Computed values

We ran r²SCAN ΔSCF on r²SCAN+rVV10 geometries on a surface Rh atom (bonded to 9 Rh, and to O of the adsorbate; level with the adsorbate-free surface's top heavy atom; one of 2 alike) beside intact adsorbed CF3COOH on adsorbate-free Rh(111) (coverage 1.01 per nm²) (remark: its lab check passed, but had no case like this) and found that its E$_{B}$(Rh 3d5/2) (E$_{F}$ = 0, calibrated to one experimental line) is 307.01 eV, its binding energy offset of the rhodium 3d5/2 photoemission peak from the substrate's own peak is -0.21 eV, its initial-state Rh 3d5/2 chemical shift referenced to the substrate signal is -0.28 eV and its Rh 3d5/2 XPS shift due to final-state effects, measured from the substrate's own peak is 0.07 eV.